Relaxed structures from a DFT study of these cases:
- an N vacancy with added F near the interface of Al2O3 on Al0.25Ga0.75N(0001)
- an N vacancy near the interface of Al2O3 on Al0.25Ga0.75N(0001)

They can include metastable forms and reference structures, such as a clean host or a free molecule. Learned potentials proposed many of the starting structures, and made any amorphous part.

A periodic cell (Al71FGa56H4N74O79), relaxed in r2SCAN:
285
Lattice="11.4785 0 0 -0.4415 11.47 0 -0.3357 -0.4538 23.5157" pbc="T T T"
N 3.491 0.885 0.016
N 5.58 3.175 0.035
N 8.721 2.397 0.145
N 2.529 3.997 0.123
N 10.945 4.796 0.108
N 7.842 5.494 0.062
N 0.8 10.09 0.057
N 0.354 1.683 0.191
N 4.715 6.288 0.19
N 6.923 8.592 0.181
N 6.536 0.164 0.311
N 1.734 7.077 0.264
N 10.037 7.844 0.324
N 3.949 9.328 0.25
N 9.111 10.92 0.326
Al 5.174 1.456 0.722
Ga 2.179 2.176 0.718
Ga 10.471 3.007 0.741
Ga 7.349 3.717 0.682
Ga 4.324 4.463 0.756
Ga 1.216 5.252 0.796
Ga 9.569 6 0.806
Ga 6.539 6.763 0.774
Al 3.486 7.567 0.828
Ga 0.353 8.347 0.839
Ga 2.564 10.62 0.752
Ga 10.952 11.339 0.796
Al 8.283 0.719 0.876
Ga 8.665 9.092 0.898
Al 5.667 9.835 0.85
N 5.167 1.386 2.669
N 2.147 2.161 2.697
N 10.508 2.963 2.697
N 7.397 3.72 2.682
N 4.313 4.484 2.715
N 1.231 5.296 2.748
N 6.52 6.793 2.73
N 3.392 7.544 2.714
N 5.661 9.886 2.734
N 2.545 10.659 2.716
N 10.938 11.368 2.738
N 8.237 0.679 2.755
N 9.605 6.006 2.76
N 0.385 8.294 2.779
N 8.72 9.088 2.815
Al 6.502 0.175 3.329
Al 3.438 0.923 3.323
Ga 0.354 1.691 3.342
Ga 5.637 3.191 3.306
Ga 2.544 3.974 3.325
Ga 4.75 6.276 3.341
Ga 3.871 9.346 3.316
Ga 8.731 2.469 3.355
Ga 10.942 4.737 3.375
Ga 7.826 5.495 3.354
Al 1.676 7.036 3.36
Ga 10.061 7.798 3.375
Ga 6.948 8.573 3.401
Ga 0.789 10.104 3.37
Ga 9.157 10.888 3.393
N 6.522 0.163 5.23
N 3.399 0.878 5.253
N 0.302 1.71 5.304
N 8.78 2.464 5.318
N 5.648 3.209 5.264
N 2.542 3.974 5.279
N 10.92 4.689 5.336
N 7.805 5.532 5.309
N 4.795 6.3 5.298
N 1.656 7.023 5.257
N 10.02 7.824 5.327
N 3.846 9.355 5.26
N 0.796 10.105 5.311
N 9.167 10.833 5.349
N 6.984 8.555 5.353
Al 2.534 10.572 5.843
Ga 8.278 0.67 5.938
Ga 5.193 1.426 5.859
Ga 2.079 2.2 5.9
Ga 7.416 3.723 5.922
Ga 4.321 4.496 5.881
Ga 1.213 5.245 5.939
Ga 9.599 6.011 5.917
Al 6.528 6.798 5.905
Ga 3.423 7.558 5.897
Ga 0.333 8.306 5.922
Al 8.728 9.079 5.931
Ga 5.624 9.856 5.908
Ga 11.385 -0.092 5.965
Al 10.5 2.943 5.958
N 2.543 10.516 7.72
N 5.159 1.443 7.825
N 4.278 4.484 7.818
N 6.536 6.806 7.792
N 3.422 7.591 7.848
N 8.747 9.098 7.829
N -0.051 -0.057 7.932
N 8.265 0.698 7.9
N 2.071 2.221 7.902
N 10.51 2.879 7.876
N 7.441 3.683 7.877
N 1.244 5.205 7.909
N 9.61 5.992 7.858
N 0.328 8.284 7.869
N 5.565 9.871 7.858
Ga 3.382 0.86 8.175
Ga 4.762 6.289 8.402
Ga 6.953 8.622 8.443
Al 3.842 9.337 8.446
Ga 6.473 0.189 8.533
Al 8.754 2.435 8.487
Ga 5.629 3.233 8.46
Al 2.583 3.977 8.48
Ga 10.903 4.705 8.51
Ga 7.833 5.513 8.473
Ga 1.666 7.03 8.498
Ga 10.036 7.775 8.502
Ga 0.786 10.054 8.525
Ga 9.186 10.887 8.517
Al 0.362 1.678 8.582
F 2.988 0.227 9.998
N 4.79 6.298 10.317
N 8.801 2.456 10.377
N 5.636 3.324 10.385
N 2.667 4.076 10.37
N 7.805 5.544 10.418
N 10.005 7.737 10.447
N 6.919 8.735 10.376
N 3.833 9.343 10.355
N 6.333 0.257 10.478
N 0.424 1.693 10.534
N 10.869 4.688 10.482
N 1.667 7.027 10.472
N 0.752 9.946 10.504
N 9.193 10.915 10.464
Ga 7.428 3.72 10.937
Ga 1.219 5.205 10.893
Al 4.408 4.604 10.979
Ga 6.51 6.891 10.958
Ga 3.485 7.538 10.976
Ga 8.732 9.129 11.002
Al 5.548 9.935 10.993
Ga 8.2 0.695 11.082
Ga 4.91 1.658 11.106
Al 10.511 2.909 11.064
Ga 0.267 8.193 11.142
Al 2.455 10.334 11.131
Ga -0.055 -0.164 11.189
Ga 2.319 2.288 11.152
Ga 9.521 5.993 11.178
H 8.205 0.655 12.616
O 4.772 4.784 12.742
O 1.159 5.029 12.728
O 6.589 7.365 12.727
O 5.294 9.909 12.73
O 7.393 3.425 12.784
O 3.845 7.447 12.786
O 9.07 8.975 12.823
O 2.581 10.796 12.845
O 10.446 2.989 12.891
O 4.846 2.052 13.01
O 9 6.125 13.015
O -0.241 10.757 12.999
O 1.922 2.51 13.074
O 0.225 7.893 13.056
Al 8.148 7.667 13.557
Al 5.757 3.457 13.662
Al 0.545 3.596 13.694
Al 5.288 8.3 13.694
Al 8.81 2.881 13.767
Al 3.984 6.003 13.835
Al 0.843 6.401 13.798
Al 4.153 10.783 13.842
Al 10.575 9.215 13.944
Al 3.375 2.241 14.045
Al 1.147 11.187 14.182
O 8.72 1.306 14.624
O -0.357 5.393 14.622
O 2.397 6.18 14.687
Al 9.337 5.729 14.799
O 6.96 8.584 14.761
O 5.604 0.36 14.864
O 3.165 0.676 14.949
O 4.157 3.674 14.872
O 5.101 6.793 14.921
O 4.199 9.32 14.855
O 9.592 7.621 14.995
O 0.466 0.827 15.081
O 6.707 2.938 15.129
O 9.059 3.974 15.083
O 0.771 9.677 15.121
O 9.49 10.211 15.118
Al 10.188 0.463 15.27
O 0.853 3.388 15.435
Al 7.079 1.108 15.453
O 7.524 5.864 15.524
Al 8.012 9.562 15.846
Al 6.51 7.252 16.01
Al 7.521 4.161 16.212
Al 4.563 0.751 16.369
Al -0.129 4.759 16.351
O 7.317 11.041 16.435
Al 2.342 6.358 16.454
Al 4.024 9.038 16.549
Al 0.557 1.955 16.571
Al 4.375 3.905 16.618
O 10.321 1.294 16.798
O 9.737 5.715 16.84
O 2.509 8.11 16.752
Al 0.996 9.141 16.775
O 0.733 6.143 16.933
Al 9.646 7.496 16.915
O 7.986 8.191 16.989
O 6.176 1.357 17.065
O 3.832 2.282 17.102
O 5.307 7.96 17.222
O 5.95 4.459 17.262
O 3.276 5.139 17.325
O 10.814 8.797 17.299
O 3.964 10.666 17.306
O -0.213 3.425 17.574
O 8.5 3.716 17.692
Al 7.187 0.305 17.955
O 1.534 1.341 17.995
Al 9.623 2.399 17.974
O 1.579 9.826 18.365
Al 9.082 5.268 18.576
O 8.5 1.13 18.682
Al 3.257 2.238 18.784
O 9.732 7.146 18.881
Al 5.07 7.592 18.944
Al 10.281 9.216 18.98
Al 1.53 -0.071 19.105
Al 5.894 4.561 19.084
O 5.912 10.714 19.095
O 2.106 3.599 19.212
O 8.688 10.034 19.215
Al 4.095 10.582 19.219
O -0.623 10.932 19.18
Al 2.928 5.229 19.256
O 4.651 5.934 19.335
O 3.751 8.743 19.274
Al 0.282 3.38 19.35
O 1.697 6.575 19.379
O 3.408 0.539 19.47
O 10.579 2.066 19.5
O 4.779 3.198 19.52
O 10.642 4.858 19.516
Al 1.955 8.38 19.525
Al 9.86 0.4 19.576
O 7.536 5.141 19.589
Al -0.17 6.59 19.697
Al 7.115 9.603 19.718
O 6.503 8.01 19.801
O 0.131 8.446 19.954
O 1.586 -0.334 21.021
O 6.708 1.988 21.211
O 0.548 3.537 21.226
O 3.04 5.038 21.18
O 3.991 10.541 21.195
O 9.298 0.529 21.299
O 2.053 8.599 21.348
O 3.406 2.206 21.437
Al 5.22 2.845 21.408
O 5.794 4.671 21.407
Al 3.185 0.382 21.55
O 8.931 3.765 21.47
Al 7.591 5.048 21.517
O 10.827 6.302 21.465
O 7.23 9.677 21.492
O 8.019 6.844 21.607
O 4.826 7.564 21.598
O 10.018 9.2 21.616
Al 0.475 9.522 21.623
Al 10.589 4.474 21.705
Al 8.328 2.036 21.763
Al 2.239 3.555 21.757
Al 4.471 5.815 21.835
Al 6.625 7.993 21.751
Al 3.675 8.929 21.9
Al 9.627 7.464 22.013
Al 8.742 10.394 22.023
H 0.013 1.208 22.684
H 6.229 -0.305 22.8
H 1.358 6.642 22.759

A periodic cell (Al71FGa56H4N74O79, charge +2), relaxed in r2SCAN:
285
Lattice="11.4785 0 0 -0.4415 11.47 0 -0.3357 -0.4538 23.5157" pbc="T T T"
N 3.486 0.886 0.025
N 5.573 3.176 0.047
N 2.525 3.999 0.13
N 10.941 4.795 0.119
N 7.836 5.495 0.07
N 0.798 10.089 0.069
N 0.351 1.683 0.203
N 8.717 2.399 0.153
N 4.706 6.289 0.208
N 6.915 8.592 0.189
N 6.53 0.164 0.323
N 1.728 7.079 0.279
N 10.033 7.843 0.334
N 3.941 9.327 0.261
N 9.109 10.921 0.336
Al 5.17 1.458 0.727
Ga 2.177 2.179 0.722
Ga 10.467 3.007 0.743
Ga 7.344 3.719 0.681
Ga 4.318 4.464 0.763
Ga 1.212 5.254 0.8
Ga 9.563 5.999 0.807
Ga 6.534 6.763 0.778
Al 3.479 7.57 0.842
Ga 0.348 8.349 0.847
Ga 2.56 10.622 0.759
Ga 10.95 11.338 0.8
Al 8.279 0.721 0.878
Ga 8.659 9.092 0.898
Al 5.66 9.835 0.856
N 5.165 1.392 2.686
N 2.147 2.168 2.713
N 10.507 2.97 2.706
N 7.394 3.726 2.691
N 4.31 4.491 2.731
N 6.517 6.797 2.74
N 3.391 7.556 2.735
N 5.656 9.89 2.748
N 2.547 10.667 2.734
N 8.236 0.684 2.762
N 1.231 5.304 2.76
N 9.605 6.012 2.768
N 0.387 8.303 2.795
N 8.718 9.09 2.821
N 10.942 11.37 2.751
Al 6.503 0.179 3.326
Al 3.438 0.93 3.329
Ga 0.352 1.697 3.334
Ga 8.729 2.475 3.345
Ga 5.636 3.199 3.303
Ga 2.542 3.982 3.325
Ga 7.827 5.502 3.349
Ga 4.748 6.283 3.343
Ga 3.868 9.357 3.33
Ga 10.943 4.746 3.37
Al 1.675 7.043 3.368
Ga 10.062 7.804 3.371
Ga 6.947 8.576 3.397
Ga 0.796 10.11 3.379
Ga 9.157 10.89 3.381
N 6.528 0.171 5.238
N 3.404 0.893 5.287
N 0.301 1.719 5.31
N 8.78 2.474 5.318
N 5.648 3.223 5.278
N 2.542 3.986 5.296
N 10.926 4.703 5.344
N 7.81 5.545 5.314
N 4.794 6.311 5.313
N 1.662 7.035 5.276
N 10.03 7.836 5.332
N 3.843 9.376 5.295
N 0.815 10.12 5.338
N 9.171 10.837 5.347
N 6.986 8.561 5.358
Ga 5.21 1.439 5.844
Ga 11.384 -0.087 5.945
Ga 8.292 0.678 5.913
Ga 2.071 2.214 5.879
Al 10.498 2.959 5.939
Ga 7.421 3.739 5.904
Ga 4.32 4.51 5.877
Ga 1.214 5.259 5.939
Ga 9.604 6.025 5.906
Al 6.53 6.806 5.9
Ga 3.429 7.572 5.902
Ga 0.338 8.32 5.921
Al 8.732 9.082 5.919
Ga 5.635 9.86 5.9
Al 2.542 10.595 5.874
N 5.185 1.454 7.845
N 4.272 4.492 7.835
N 6.535 6.81 7.796
N 8.755 9.096 7.825
N 2.563 10.588 7.815
N -0.054 -0.051 7.92
N 8.286 0.703 7.889
N 2.057 2.23 7.929
N 10.504 2.899 7.864
N 7.444 3.701 7.873
N 1.255 5.22 7.933
N 9.622 6.011 7.858
N 3.435 7.623 7.868
N 0.348 8.314 7.881
N 5.584 9.878 7.863
Ga 3.403 0.926 8.131
Ga 5.639 3.254 8.42
Ga 4.764 6.301 8.403
Ga 6.967 8.617 8.432
Ga 6.513 0.181 8.481
Al 0.323 1.682 8.534
Al 8.751 2.447 8.453
Al 2.58 3.978 8.467
Ga 10.905 4.72 8.495
Ga 7.846 5.531 8.454
Ga 1.68 7.055 8.488
Ga 10.056 7.789 8.496
Al 3.868 9.367 8.46
Ga 0.788 10.086 8.524
Ga 9.196 10.876 8.488
N 8.771 2.459 10.346
N 4.774 6.274 10.33
N 5.613 3.287 10.368
N 2.664 3.973 10.397
N 7.819 5.553 10.411
N 10.06 7.759 10.447
N 6.936 8.709 10.372
N 3.856 9.418 10.365
N 9.227 10.877 10.443
N 6.451 0.198 10.464
N 0.306 1.676 10.505
N 10.874 4.695 10.476
N 1.699 7.042 10.47
N 0.846 10.043 10.495
F 3.306 0.77 10.583
Ga 7.438 3.753 10.913
Ga 1.214 5.242 10.887
Al 4.395 4.574 11.005
Ga 6.508 6.876 10.962
Ga 3.504 7.578 10.971
Ga 8.746 9.1 11.009
Al 5.596 9.895 11.01
Ga 8.325 0.671 11.07
Al 10.43 2.944 11.058
Ga -0.065 -0.205 11.213
Ga 5.421 1.599 11.164
Ga 1.902 2.429 11.176
Ga 9.542 6.019 11.186
Ga 0.322 8.24 11.151
Al 2.522 10.444 11.169
H 8.266 0.652 12.601
O 7.293 3.31 12.724
O 1.169 4.993 12.709
O 6.601 7.355 12.723
O 5.327 9.929 12.74
O 4.686 2.028 12.814
O 4.737 4.767 12.761
O 3.88 7.502 12.771
O 9.075 8.949 12.823
O 10.376 2.983 12.872
O 2.595 10.789 12.892
O 1.838 2.435 13.027
O 8.998 6.093 13.008
O 0.242 7.864 13.041
O -0.237 10.715 12.995
Al 8.161 7.64 13.569
Al 5.671 3.4 13.665
Al 0.431 3.64 13.729
Al 5.337 8.309 13.717
Al 8.72 2.841 13.77
Al 3.997 6.061 13.801
Al 0.848 6.375 13.797
Al 4.157 10.747 13.864
Al 3.287 2.16 14.027
Al 10.569 9.166 13.98
Al 1.12 11.145 14.22
O 8.682 1.26 14.609
O -0.356 5.298 14.566
O 2.421 6.167 14.644
O 5.54 0.439 14.81
O 4.157 3.507 14.848
Al 9.337 5.694 14.811
O 6.975 8.566 14.756
O 5.113 6.786 14.914
O 4.252 9.315 14.88
O 3.097 0.652 14.978
O 9.63 7.591 14.975
O 0.435 0.796 15.077
O 6.711 2.915 15.074
O 9.026 3.945 15.054
O 0.74 9.625 15.118
O 9.472 10.19 15.123
Al 10.16 0.444 15.275
O 0.878 3.35 15.421
Al 7.052 1.08 15.454
O 7.526 5.851 15.511
Al 8.002 9.548 15.863
Al 6.52 7.235 16.025
Al 7.499 4.144 16.196
Al 4.525 0.76 16.383
Al -0.106 4.748 16.355
Al 2.368 6.366 16.419
O 7.26 11.015 16.422
Al 0.547 1.931 16.578
Al 4.341 3.864 16.603
Al 4.039 9.038 16.578
O 2.527 8.11 16.726
O 10.295 1.304 16.781
O 9.756 5.685 16.796
O 0.727 6.198 16.801
Al 0.989 9.1 16.782
Al 9.663 7.468 16.921
O 6.157 1.355 17.045
O 7.996 8.154 16.971
O 3.802 2.264 17.127
O 5.926 4.425 17.223
O 5.318 7.947 17.227
O 3.251 5.112 17.281
O 10.799 8.791 17.301
O 3.96 10.671 17.306
O -0.199 3.42 17.563
O 8.488 3.714 17.671
Al 7.158 0.3 17.956
O 1.511 1.32 17.997
Al 9.603 2.394 17.97
O 1.564 9.804 18.362
Al 9.073 5.254 18.571
O 8.483 1.118 18.665
Al 3.257 2.233 18.819
O 9.722 7.102 18.849
Al 5.064 7.582 18.952
Al 10.275 9.226 18.977
Al 1.52 -0.086 19.108
Al 5.882 4.548 19.059
O 5.896 10.712 19.102
O 2.099 3.593 19.212
O 8.673 10.024 19.202
Al 4.082 10.572 19.237
O -0.637 10.932 19.184
Al 2.914 5.223 19.255
O 4.637 5.917 19.297
O 1.67 6.561 19.337
O 3.737 8.732 19.258
Al 0.274 3.368 19.353
O 3.393 0.526 19.476
O 10.556 2.066 19.489
O 4.78 3.187 19.519
O 10.638 4.845 19.501
Al 1.938 8.365 19.528
Al 9.843 0.397 19.576
O 7.518 5.128 19.574
Al -0.192 6.578 19.706
Al 7.103 9.606 19.732
O 6.494 8.011 19.808
O 0.108 8.43 19.952
O 1.577 -0.349 21.025
O 6.7 1.985 21.219
O 0.538 3.528 21.228
O 3.028 5.044 21.178
O 3.974 10.526 21.2
O 9.286 0.526 21.298
O 2.038 8.578 21.348
O 3.396 2.204 21.432
Al 5.215 2.846 21.412
O 5.779 4.672 21.416
O 8.921 3.765 21.472
Al 7.578 5.045 21.513
O 10.808 6.289 21.465
O 7.226 9.675 21.502
Al 3.173 0.376 21.555
O 8.009 6.839 21.608
O 4.813 7.554 21.596
O 10.013 9.196 21.625
Al 0.464 9.514 21.632
Al 10.579 4.464 21.717
Al 8.32 2.035 21.768
Al 2.229 3.556 21.76
Al 6.616 7.989 21.756
Al 4.457 5.809 21.854
Al 3.659 8.916 21.909
Al 9.617 7.459 22.021
Al 8.738 10.394 22.032
H 0.013 1.208 22.697
H 6.223 -0.305 22.812
H 1.357 6.647 22.774

A periodic cell (Al71FGa56H4N74O79, charge +3, net moment 1 μB), relaxed in r2SCAN:
285
Lattice="11.4785 0 0 -0.4415 11.47 0 -0.3357 -0.4538 23.5157" pbc="T T T"
N 3.499 0.89 0.03
N 2.532 3.996 0.128
N 10.936 4.786 0.106
N 7.835 5.49 0.074
N 0.795 10.089 0.063
N 0.364 1.678 0.205
N 8.722 2.393 0.176
N 4.703 6.288 0.211
N 6.917 8.58 0.188
N 6.534 0.144 0.342
N 1.728 7.075 0.273
N 10.032 7.843 0.324
N 3.944 9.329 0.253
N 9.109 10.92 0.338
N 5.607 3.159 0.472
Ga 2.182 2.174 0.741
Al 5.156 1.357 0.822
Ga 10.486 2.997 0.752
Ga 7.442 3.741 0.771
Ga 4.266 4.517 0.826
Ga 1.201 5.254 0.797
Ga 9.572 6.006 0.807
Ga 6.538 6.76 0.791
Al 3.474 7.578 0.844
Ga 0.346 8.347 0.845
Ga 2.553 10.613 0.758
Ga 10.951 11.334 0.807
Al 8.282 0.709 0.901
Ga 8.662 9.088 0.902
Al 5.666 9.813 0.866
N 5.165 1.362 2.742
N 2.154 2.162 2.721
N 10.514 2.963 2.709
N 7.415 3.725 2.745
N 6.52 6.789 2.746
N 3.393 7.552 2.734
N 2.547 10.662 2.731
N 8.239 0.676 2.778
N 4.306 4.492 2.77
N 1.232 5.297 2.754
N 9.61 6.008 2.764
N 0.389 8.298 2.789
N 8.721 9.083 2.821
N 5.659 9.878 2.755
N 10.945 11.365 2.752
Ga 0.356 1.689 3.347
Ga 5.641 3.19 3.33
Ga 3.868 9.353 3.34
Al 6.516 0.156 3.361
Al 3.427 0.916 3.363
Ga 8.748 2.458 3.377
Ga 2.53 3.975 3.351
Ga 10.944 4.742 3.379
Ga 7.838 5.513 3.379
Ga 4.752 6.294 3.367
Al 1.676 7.039 3.37
Ga 10.067 7.801 3.377
Ga 6.953 8.57 3.408
Ga 0.798 10.102 3.385
Ga 9.164 10.879 3.393
N 6.535 0.161 5.259
N 3.403 0.887 5.303
N 0.305 1.714 5.316
N 8.788 2.466 5.335
N 5.651 3.216 5.292
N 2.542 3.979 5.308
N 10.929 4.698 5.346
N 7.815 5.543 5.329
N 4.798 6.309 5.324
N 1.664 7.029 5.274
N 10.034 7.83 5.333
N 3.845 9.372 5.299
N 0.819 10.114 5.339
N 6.991 8.555 5.363
N 9.176 10.83 5.352
Ga 8.299 0.668 5.931
Ga 5.212 1.43 5.86
Ga 2.071 2.208 5.9
Ga 7.427 3.734 5.917
Ga 4.322 4.506 5.888
Ga 1.216 5.257 5.949
Ga 9.612 6.023 5.918
Al 6.534 6.803 5.914
Ga 3.427 7.568 5.911
Ga 0.341 8.314 5.926
Al 8.737 9.076 5.928
Ga 5.637 9.85 5.913
Al 2.543 10.588 5.888
Ga 11.388 -0.093 5.953
Al 10.505 2.955 5.952
N 4.276 4.489 7.839
N 6.538 6.807 7.803
N 8.758 9.092 7.829
N 2.565 10.583 7.822
N -0.051 -0.055 7.923
N 8.291 0.697 7.897
N 5.188 1.448 7.853
N 2.061 2.224 7.936
N 10.51 2.896 7.87
N 7.449 3.697 7.879
N 1.259 5.217 7.936
N 9.627 6.007 7.864
N 3.436 7.618 7.869
N 0.351 8.31 7.881
N 5.587 9.871 7.87
Ga 3.407 0.92 8.149
Ga 5.644 3.25 8.423
Ga 4.767 6.3 8.406
Ga 6.972 8.613 8.44
Ga 6.518 0.174 8.486
Al 0.326 1.676 8.54
Al 8.757 2.442 8.458
Al 2.583 3.975 8.471
Ga 10.91 4.717 8.501
Ga 7.851 5.529 8.458
Ga 1.682 7.052 8.492
Ga 10.06 7.787 8.5
Al 3.87 9.361 8.464
Ga 0.789 10.081 8.527
Ga 9.2 10.871 8.496
N 8.778 2.455 10.349
N 4.776 6.274 10.328
N 5.619 3.285 10.366
N 2.668 3.971 10.398
N 7.823 5.553 10.412
N 10.064 7.76 10.448
N 6.94 8.705 10.376
N 3.858 9.413 10.363
N 9.229 10.875 10.448
N 6.457 0.192 10.463
N 0.31 1.671 10.507
N 10.881 4.694 10.478
N 1.701 7.041 10.47
N 0.845 10.041 10.494
F 3.311 0.767 10.568
Ga 7.446 3.752 10.906
Ga 1.22 5.241 10.886
Al 4.401 4.574 10.997
Ga 6.509 6.872 10.962
Ga 3.505 7.575 10.971
Ga 8.748 9.098 11.012
Al 5.599 9.89 11.008
Ga 8.329 0.668 11.073
Al 10.438 2.942 11.054
Ga 0.325 8.24 11.149
Ga -0.064 -0.208 11.215
Ga 5.426 1.595 11.151
Ga 1.905 2.426 11.171
Ga 9.548 6.021 11.179
Al 2.522 10.438 11.158
H 8.261 0.652 12.604
O 7.306 3.315 12.717
O 4.754 4.776 12.746
O 1.182 4.996 12.709
O 6.591 7.349 12.724
O 5.322 9.925 12.735
O 4.694 2.026 12.801
O 3.872 7.497 12.772
O 9.069 8.948 12.827
O 10.389 2.987 12.868
O 2.588 10.785 12.877
O 1.838 2.435 13.025
O 9.009 6.105 12.999
O 0.246 7.872 13.039
O -0.244 10.715 13
Al 5.68 3.406 13.638
Al 8.148 7.638 13.564
Al 0.442 3.644 13.721
Al 5.327 8.31 13.71
Al 8.737 2.844 13.752
Al 3.999 6.055 13.797
Al 0.86 6.385 13.787
Al 4.148 10.748 13.848
Al 3.296 2.156 14.004
Al 10.563 9.16 13.979
Al 1.118 11.139 14.21
O 8.691 1.271 14.606
O -0.342 5.313 14.568
O 2.422 6.171 14.649
O 5.554 0.432 14.79
O 4.151 3.526 14.805
Al 9.355 5.711 14.785
O 6.968 8.574 14.752
O 3.11 0.639 14.948
O 5.107 6.786 14.916
O 4.238 9.32 14.872
O 9.041 3.956 15.036
O 9.652 7.6 14.976
O 0.434 0.792 15.083
O 6.712 2.921 15.058
O 0.744 9.629 15.125
O 9.47 10.188 15.126
Al 10.156 0.438 15.272
Al 7.057 1.091 15.436
O 0.865 3.351 15.421
O 7.55 5.878 15.462
Al 7.995 9.552 15.858
Al 6.52 7.239 16.008
Al 7.522 4.166 16.139
Al 4.537 0.746 16.338
Al -0.111 4.751 16.35
Al 2.361 6.37 16.419
O 7.264 11.026 16.417
Al 4.338 3.874 16.549
Al 0.519 1.935 16.556
Al 4.031 9.041 16.565
O 2.52 8.113 16.745
O 10.282 1.296 16.788
O 9.753 5.692 16.801
O 0.73 6.183 16.831
Al 0.986 9.115 16.788
Al 9.668 7.479 16.907
O 6.147 1.361 17.029
O 3.779 2.26 17.026
O 7.997 8.156 16.965
O 5.927 4.496 17.11
O 5.32 7.966 17.218
O 3.247 5.101 17.273
O 10.8 8.801 17.316
O 3.947 10.679 17.298
O -0.213 3.418 17.563
O 8.466 3.726 17.654
Al 7.151 0.307 17.938
O 1.51 1.312 17.983
Al 9.585 2.403 17.965
O 1.565 9.822 18.375
Al 3.1 2.181 18.638
Al 9.068 5.268 18.556
O 8.452 1.144 18.68
Al 5.894 4.637 18.899
O 9.718 7.109 18.858
Al 5.062 7.612 18.941
Al 10.257 9.222 18.991
Al 1.5 -0.093 19.136
O 5.883 10.736 19.1
O 2.09 3.578 19.193
Al 2.918 5.219 19.222
O 8.657 10.043 19.201
Al 4.067 10.589 19.219
O -0.65 10.936 19.219
O 4.8 3.244 19.317
O 4.644 5.939 19.262
O 1.672 6.558 19.343
O 3.734 8.748 19.263
Al 0.255 3.376 19.354
O 3.393 0.577 19.477
O 10.549 2.065 19.485
O 10.617 4.84 19.513
Al 1.937 8.365 19.527
Al 9.817 0.405 19.579
O 7.49 5.137 19.554
Al -0.194 6.58 19.707
Al 7.087 9.627 19.737
O 6.489 8.027 19.807
O 0.108 8.433 19.956
O 1.598 -0.322 21.037
Al 5.186 2.89 21.011
O 3.044 5.033 21.143
O 0.552 3.531 21.225
O 3.978 10.539 21.187
O 9.232 0.536 21.3
O 2.04 8.591 21.345
O 6.596 1.988 21.368
O 5.744 4.614 21.444
O 3.524 2.258 21.48
O 8.887 3.747 21.463
Al 7.551 5.031 21.512
O 10.8 6.284 21.464
O 7.212 9.678 21.509
Al 3.213 0.398 21.561
O 7.994 6.822 21.604
O 4.81 7.541 21.596
O 9.999 9.199 21.615
Al 0.466 9.523 21.629
Al 10.566 4.455 21.701
Al 8.276 2.033 21.802
Al 2.25 3.564 21.761
Al 6.612 7.987 21.752
Al 4.452 5.799 21.86
Al 3.664 8.921 21.897
Al 9.606 7.456 22.011
Al 8.726 10.396 22.035
H 0.029 1.205 22.698
H 6.208 -0.309 22.831
H 1.353 6.648 22.768
